- In2S3 [R-3c], (10-10) surface, 5.7 Å film: sX-LDA ionization potential 7.16 eV
- bismuth phosphate (BiPO4) [Cmcm, No. 63], (100) slab, 10.5 Å slab: r²SCAN+D3(BJ)-ATM ionization potential 7.62 eV
- Cd4AsSe2I [I-42m, No. 121], (100) slab, 12.4 Å slab: PBEsol ionization potential 5.09 eV
- ordered W0.5Mo0.5STe [Pm, No. 6], 2D slab, number of layers: 1: TM ionization potential 5.00 eV
- Pb4SnSe2Te3 [Imm2, No. 44], (010) slab, 12.6 Å slab: LDA ionization potential 4.72 eV
- ordered Cd0.8Zn0.2S0.2Te0.8 [Imm2, No. 44], (100) slab, 8.9 Å slab: PBEsol+D3(BJ) (remark: doubtful: the cells may differ in a second way, such as a distortion that only some of them made, so their differences needn't come from the stated change) ionization potential 5.23 eV
- GaSe2 [P-1, No. 2], 2D slab, 2 ML: HISS ionization potential 5.57 eV
- GaSe, sheet: r2SCAN ionization potential 6.00 eV
- HgTeSe2 [C2/m, No. 12], 2D slab, 5 ML: LDA ionization potential 5.18 eV
- CsHg2GaSe4 [I222, No. 23], (001) slab, 9.1 Å slab: HSE06 ionization potential 6.16 eV
- Ba4SbI5 [C2/m], (100) surface, 10.1 Å film: optPBE-vdW ionization potential 4.30 eV
- rubidium hafnium chloride (Rb2HfCl6), film with its surfaces parallel to the (10-11) planes, thickness ≈ 12 Å, indexed as {111} in the underlying cubic cell, Tl substituted for the outermost Rb: mTASK ionization potential 8.03 eV
- ordered MoS1.4Se0.2Te0.4, I_Te (site 2 of 2) in a sheet, dopant: I, 25%: r2SCAN (remark: doubtful) ionization potential 4.41 eV
- Sr2Zn3O5 [Immm, No. 71], (010) slab, 4.2 Å slab: vdW-DF3-opt1 ionization potential 5.12 eV
- MgCd2Te3 [Cmc21], (110) surface, 9.0 Å film: PBEsol ionization potential 5.60 eV
- Sr2CoTcO6 [I4/m, No. 87], (100) slab, 10.9 Å slab: HSE06 (remark: not the ground state) ionization potential 5.64 eV
- GeSi2 [I4_1/amd, No. 141], (101) slab, 15.2 Å slab, dangling bonds saturated with H: r²SCAN+rVV10 ionization potential 4.65 eV
- Sr2GeNAs [P2_1/m, No. 11], (010) slab, 3.9 Å slab: HSE06 ionization potential 3.94 eV
- BaLa2O2 [I4/mmm, No. 139], (101) slab, 4.1 Å slab: HSE06 (remark: doubtful: this k-mesh is coarse for a metal) ionization potential 2.21 eV
- CdHgSSe [P3m1], (11-20) surface, 8.5 Å film: r2SCAN ionization potential 5.99 eV
- YScInN3 [Pmmn, No. 59], (010) slab, 9.4 Å slab: SCAN+rVV10 ionization potential 4.00 eV
- Janus SnSSe, 2D slab, 3 ML: r²SCAN+D3(BJ) (remark: doubtful) ionization potential 6.68 eV
- ordered Mg0.4Cd0.6Se0.6Te0.4 [R3m, No. 160], (11-20) slab, 8.8 Å slab: LDA ionization potential 5.81 eV
- SrCaGe [P4/nmm, No. 129], (100) slab, 17.1 Å slab: r2SCAN ionization potential 2.88 eV
- pucherite (BVO), (010) slab, 11.9 Å slab: PBEsol ionization potential 7.37 eV
- Tl2ZnSiTe4 [I-42m, No. 121], (100) slab, 4.2 Å slab: LDA ionization potential 5.36 eV
- silver chloride (AgCl) [P4_2/mnm, No. 136], (100) slab, 7.1 Å slab: HSE06 ionization potential 6.88 eV [experiment: AgCl (Fm-3m): ionisation energy 6 eV (photoemission threshold)]
- Hg2ZnSeTe2 [Cm, No. 8], (010) slab, 4.4 Å slab: PBEsol ionization potential 5.24 eV
- Ba2MgF6 [P-3m1, No. 164], (10-10) slab, 14.9 Å slab: HSE12+SOC ionization potential 7.69 eV
- Bi5SbS3Te6 [Cm, No. 8], 2D slab, number of layers: 1: HSE06+D3(BJ) (remark: doubtful) ionization potential 5.47 eV
- ScIn3S6 [P21/m], (010) surface, 5.7 Å film: r²SCAN+D3(BJ)-ATM ionization potential 6.55 eV
- CaFeO2Cl [C2/m, No. 12], (100) slab, 9.4 Å slab: HSE06 (remark: not the ground state) ionization potential 6.85 eV